| Formula | Symmetry | Functional | Result |
|---|---|---|---|
| monoclinic WCrLaCaO$_6$ | Pc, monoclinic | r²SCAN+U | electron DOS effective mass 3.9 mₑ; conduction band effective density of states N$_c$ at 300 K 1.9e+20 per cm³; energy of the next same-spin conduction band above the lowest conduction band 0.00 eV; energy offset to the CBM of the other spin channel 0.02 eV; hole effective mass m$_p$* 3.0 mₑ; DOS effective mass m*$_{DOS}$ (holes) 4.0 mₑ |
| orthorhombic AcSeCl | Pnma, orthorhombic | r²SCAN+rVV10 | electron DOS effective mass 0.51 mₑ; conduction band effective density of states N$_c$ at 300 K 9.1e+18 per cm³; splitting between the lowest and second-lowest conduction bands 0.95 eV; hole effective mass m$_p$* 1.0 mₑ; DOS effective mass m*$_{DOS}$ (holes) 1.3 mₑ; effective density of states for holes at T = 300 K 3.5e+19 per cm³ |
| Na2PaNpN4 | P2/m | r²SCAN | electron DOS effective mass 11 mₑ; conduction band effective density of states N$_c$ at 300 K 9.2e+20 per cm³; energy of the next same-spin conduction band above the lowest conduction band 0.00 eV; hole effective mass m$_p$* 8.3 mₑ; DOS effective mass m*$_{DOS}$ (holes) 11 mₑ; effective density of states for holes at T = 300 K 8.9e+20 per cm³ |
| triclinic MnPO$_4$F | P$\bar{1}$, triclinic | r²SCAN+U | electron DOS effective mass 3.2 mₑ; conduction band effective density of states N$_c$ at 300 K 1.4e+20 per cm³; energy of the next same-spin conduction band above the lowest conduction band 1.23 eV; energy offset to the CBM of the other spin channel 1.65 eV; hole effective mass m$_p$* 3.6 mₑ; DOS effective mass m*$_{DOS}$ (holes) 4.1 mₑ |
| monoclinic Ca$_4$RaTe$_5$ | C2/m, monoclinic | r²SCAN+rVV10 | electron DOS effective mass 0.80 mₑ; conduction band effective density of states N$_c$ at 300 K 1.8e+19 per cm³; splitting between the lowest and second-lowest conduction bands 0.91 eV; hole effective mass m$_p$* 0.67 mₑ; DOS effective mass m*$_{DOS}$ (holes) 0.92 mₑ; effective density of states for holes at T = 300 K 2.2e+19 per cm³ |
| PaOBr | R-3m | r²SCAN+rVV10 | electron DOS effective mass 6.8 mₑ; conduction band effective density of states N$_c$ at 300 K 4.5e+20 per cm³; energy of the next same-spin conduction band above the lowest conduction band 0.03 eV; hole effective mass m$_p$* 12 mₑ; DOS effective mass m*$_{DOS}$ (holes) 10 mₑ; effective density of states for holes at T = 300 K 8.3e+20 per cm³ |
| stenonite (Sr$_2$AlCO$_3$F$_5$) | - | r²SCAN | electron DOS effective mass 1.6 mₑ; conduction band effective density of states N$_c$ at 300 K 4.9e+19 per cm³; splitting between the lowest and second-lowest conduction bands 0.00 eV; hole effective mass m$_p$* 7.4 mₑ; DOS effective mass m*$_{DOS}$ (holes) 11 mₑ; effective density of states for holes at T = 300 K 9e+20 per cm³ |
| C4H8Br2CdN8 | P21/c | r²SCAN+rVV10 | electron DOS effective mass 0.74 mₑ; conduction band effective density of states N$_c$ at 300 K 1.6e+19 per cm³; splitting between the lowest and second-lowest conduction bands 0.11 eV; hole effective mass m$_p$* 1.3 mₑ; DOS effective mass m*$_{DOS}$ (holes) 4.9 mₑ; effective density of states for holes at T = 300 K 2.7e+20 per cm³ |
| rhombohedral Sn$_3$PO$_4$F$_3$ | R3, rhombohedral | r²SCAN | electron DOS effective mass 4.5 mₑ; conduction band effective density of states N$_c$ at 300 K 2.4e+20 per cm³; splitting between the lowest and second-lowest conduction bands 0.07 eV; hole effective mass m$_p$* 3.8 mₑ; DOS effective mass m*$_{DOS}$ (holes) 7.1 mₑ; effective density of states for holes at T = 300 K 4.8e+20 per cm³ |
| orthorhombic UK$_2$I$_5$ | Pnma, orthorhombic | r²SCAN+U | electron DOS effective mass 2.7 mₑ; conduction band effective density of states N$_c$ at 300 K 1.1e+20 per cm³; energy of the next same-spin conduction band above the lowest conduction band 0.00 eV; energy offset to the CBM of the other spin channel 0.64 eV; hole effective mass m$_p$* 30 mₑ; DOS effective mass m*$_{DOS}$ (holes) 13 mₑ |
| hexagonal AgCuSr$_2$As$_2$ | P$\bar{6}$m2, hexagonal | r²SCAN | electron DOS effective mass 0.073 mₑ; conduction band effective density of states N$_c$ at 300 K 4.9e+17 per cm³; splitting between the lowest and second-lowest conduction bands 0.59 eV; hole effective mass m$_p$* 0.19 mₑ; DOS effective mass m*$_{DOS}$ (holes) 0.39 mₑ; effective density of states for holes at T = 300 K 6.1e+18 per cm³ |
| tetragonal W$_2$AcCsO$_7$ | P4/mmm, tetragonal | r²SCAN+U | electron DOS effective mass 12 mₑ; conduction band effective density of states N$_c$ at 300 K 9.9e+20 per cm³; energy of the next same-spin conduction band above the lowest conduction band 0.00 eV; hole effective mass m$_p$* 2.1 mₑ; DOS effective mass m*$_{DOS}$ (holes) 5.1 mₑ; effective density of states for holes at T = 300 K 2.9e+20 per cm³ |
| orthorhombic GaCu$_2$EuSr$_2$O$_7$ | Ima2, orthorhombic | r²SCAN | electron DOS effective mass 14 mₑ; conduction band effective density of states N$_c$ at 300 K 1.3e+21 per cm³; energy of the next same-spin conduction band above the lowest conduction band 0.00 eV; energy offset to the CBM of the other spin channel 0.25 eV; hole effective mass m$_p$* 0.71 mₑ; DOS effective mass m*$_{DOS}$ (holes) 2.3 mₑ |
| orthorhombic MnMgBaTe$_3$ | Cmcm, orthorhombic | r²SCAN+rVV10 | electron DOS effective mass 0.58 mₑ; conduction band effective density of states N$_c$ at 300 K 1.1e+19 per cm³; energy of the next same-spin conduction band above the lowest conduction band 0.28 eV; hole effective mass m$_p$* 1.3 mₑ; DOS effective mass m*$_{DOS}$ (holes) 1.5 mₑ; effective density of states for holes at T = 300 K 4.8e+19 per cm³ |
| monoclinic PtAgNa$_2$O$_4$ | P2/m, monoclinic | r²SCAN | electron DOS effective mass 9.6 mₑ; conduction band effective density of states N$_c$ at 300 K 7.4e+20 per cm³; energy of the next same-spin conduction band above the lowest conduction band 0.00 eV; hole effective mass m$_p$* 1.8 mₑ; DOS effective mass m*$_{DOS}$ (holes) 3.8 mₑ; effective density of states for holes at T = 300 K 1.8e+20 per cm³ |
| monoclinic strontium metaniobate | C2/m, monoclinic | r²SCAN | electron DOS effective mass 1.8 mₑ; conduction band effective density of states N$_c$ at 300 K 6e+19 per cm³; splitting between the lowest and second-lowest conduction bands 0.46 eV; hole effective mass m$_p$* 2.4 mₑ; DOS effective mass m*$_{DOS}$ (holes) 4.3 mₑ; effective density of states for holes at T = 300 K 2.2e+20 per cm³ |
| VO(PO4) | P4/nmm | r²SCAN+rVV10 | electron DOS effective mass 4.9 mₑ; conduction band effective density of states N$_c$ at 300 K 2.7e+20 per cm³; splitting between the lowest and second-lowest conduction bands 0.00 eV; hole effective mass m$_p$* 1.9 mₑ; DOS effective mass m*$_{DOS}$ (holes) 2.1 mₑ; effective density of states for holes at T = 300 K 7.8e+19 per cm³ |
| Hg3ZrSe2F6 | P-3m1 | r²SCAN | electron DOS effective mass 0.69 mₑ; conduction band effective density of states N$_c$ at 300 K 1.4e+19 per cm³; splitting between the lowest and second-lowest conduction bands 1.21 eV; hole effective mass m$_p$* 3.3 mₑ; DOS effective mass m*$_{DOS}$ (holes) 5.9 mₑ; effective density of states for holes at T = 300 K 3.6e+20 per cm³ |
| tetragonal ReSr$_2$LiO$_6$ | I4/m, tetragonal | r²SCAN | electron DOS effective mass 2.2 mₑ; conduction band effective density of states N$_c$ at 300 K 7.9e+19 per cm³; splitting between the lowest and second-lowest conduction bands 0.77 eV; hole effective mass m$_p$* 2.9 mₑ; DOS effective mass m*$_{DOS}$ (holes) 11 mₑ; effective density of states for holes at T = 300 K 8.9e+20 per cm³ |
| hexagonal Sr$_3$Na$_3$SbAs$_2$ | P$\bar{6}$2m, hexagonal | r²SCAN+rVV10 | electron DOS effective mass 0.23 mₑ; conduction band effective density of states N$_c$ at 300 K 2.8e+18 per cm³; splitting between the lowest and second-lowest conduction bands 0.41 eV; hole effective mass m$_p$* 0.59 mₑ; DOS effective mass m*$_{DOS}$ (holes) 0.87 mₑ; effective density of states for holes at T = 300 K 2e+19 per cm³ |
| LiSr2TaN3F | Pbca | r²SCAN | electron DOS effective mass 6.9 mₑ; conduction band effective density of states N$_c$ at 300 K 4.5e+20 per cm³; splitting between the lowest and second-lowest conduction bands 0.00 eV; hole effective mass m$_p$* 4.8 mₑ; DOS effective mass m*$_{DOS}$ (holes) 4.3 mₑ; effective density of states for holes at T = 300 K 2.2e+20 per cm³ |
| monoclinic C$_{12}$H$_{12}$Cl$_2$N$_2$Zn | P2$_1$/m, monoclinic | r²SCAN+rVV10 | electron DOS effective mass 11 mₑ; conduction band effective density of states N$_c$ at 300 K 9.1e+20 per cm³; splitting between the lowest and second-lowest conduction bands 0.00 eV; hole effective mass m$_p$* 3.6 mₑ; DOS effective mass m*$_{DOS}$ (holes) 4.6 mₑ; effective density of states for holes at T = 300 K 2.5e+20 per cm³ |
| monoclinic C$_{13}$H$_{20}$N$_2$O$_5$ | C2/c, monoclinic | r²SCAN+rVV10 | electron DOS effective mass 2.9 mₑ; conduction band effective density of states N$_c$ at 300 K 1.3e+20 per cm³; splitting between the lowest and second-lowest conduction bands 0.00 eV; hole effective mass m$_p$* 42 mₑ; DOS effective mass m*$_{DOS}$ (holes) 19 mₑ; effective density of states for holes at T = 300 K 2.1e+21 per cm³ |
| Ba2OSe | Cmc21 | r²SCAN+rVV10 | electron DOS effective mass 0.46 mₑ; conduction band effective density of states N$_c$ at 300 K 7.9e+18 per cm³; splitting between the lowest and second-lowest conduction bands 0.88 eV; hole effective mass m$_p$* 2.2 mₑ; DOS effective mass m*$_{DOS}$ (holes) 3.0 mₑ; effective density of states for holes at T = 300 K 1.3e+20 per cm³ |
| monoclinic RbCsGeOS$_2$ | C2/m, monoclinic | r²SCAN+rVV10 | electron DOS effective mass 0.44 mₑ; conduction band effective density of states N$_c$ at 300 K 7.3e+18 per cm³; splitting between the lowest and second-lowest conduction bands 1.17 eV; hole effective mass m$_p$* 3.5 mₑ; DOS effective mass m*$_{DOS}$ (holes) 5.2 mₑ; effective density of states for holes at T = 300 K 3e+20 per cm³ |
| MnPO4 | Pnma | r²SCAN+U | electron DOS effective mass 2.1 mₑ; conduction band effective density of states N$_c$ at 300 K 7.9e+19 per cm³; energy of the next same-spin conduction band above the lowest conduction band 0.03 eV; energy offset to the CBM of the other spin channel 2.04 eV; hole effective mass m$_p$* 3.5 mₑ; DOS effective mass m*$_{DOS}$ (holes) 3.8 mₑ |
| rhombohedral GaCuF$_6$ | R$\bar{3}$, rhombohedral | r²SCAN | electron DOS effective mass 24 mₑ; conduction band effective density of states N$_c$ at 300 K 2.9e+21 per cm³; energy of the next same-spin conduction band above the lowest conduction band 0.02 eV; hole effective mass m$_p$* 13 mₑ; DOS effective mass m*$_{DOS}$ (holes) 19 mₑ; effective density of states for holes at T = 300 K 2.1e+21 per cm³ |
| monoclinic Ni$_3$K$_2$F$_8$ | C2/m, monoclinic | r²SCAN+U | electron DOS effective mass 11 mₑ; conduction band effective density of states N$_c$ at 300 K 8.8e+20 per cm³; energy of the next same-spin conduction band above the lowest conduction band 0.00 eV; energy offset to the CBM of the other spin channel 0.33 eV; hole effective mass m$_p$* 11 mₑ; DOS effective mass m*$_{DOS}$ (holes) 10 mₑ |
| LiCe2CuO2Se2 | P-4m2, no. 115 | r²SCAN | electron DOS effective mass 2.4 mₑ; conduction band effective density of states N$_c$ at 300 K 9.4e+19 per cm³; energy of the next same-spin conduction band above the lowest conduction band 0.10 eV; DOS effective mass m*$_{DOS}$ (holes) 32 mₑ; effective density of states for holes at T = 300 K 4.6e+21 per cm³; ΔE to next VB (same spin) 0.00 eV |
| triclinic GaPb$_2$CsF$_8$ | P$\bar{1}$, triclinic | r²SCAN | electron DOS effective mass 0.76 mₑ; conduction band effective density of states N$_c$ at 300 K 1.7e+19 per cm³; splitting between the lowest and second-lowest conduction bands 1.02 eV; hole effective mass m$_p$* 4.4 mₑ; DOS effective mass m*$_{DOS}$ (holes) 7.3 mₑ; effective density of states for holes at T = 300 K 4.9e+20 per cm³ |
| RbKAu4As2 | I-4 | r²SCAN+rVV10 | electron DOS effective mass 1.2 mₑ; conduction band effective density of states N$_c$ at 300 K 3.2e+19 per cm³; splitting between the lowest and second-lowest conduction bands 0.82 eV; hole effective mass m$_p$* 0.30 mₑ; DOS effective mass m*$_{DOS}$ (holes) 1.1 mₑ; effective density of states for holes at T = 300 K 2.9e+19 per cm³ |
| LiCa2CuH6 | Fm-3m | r²SCAN | electron DOS effective mass 1.3 mₑ; conduction band effective density of states N$_c$ at 300 K 3.8e+19 per cm³; splitting between the lowest and second-lowest conduction bands 0.62 eV; hole effective mass m$_p$* 0.20 mₑ; DOS effective mass m*$_{DOS}$ (holes) 0.43 mₑ; effective density of states for holes at T = 300 K 7e+18 per cm³ |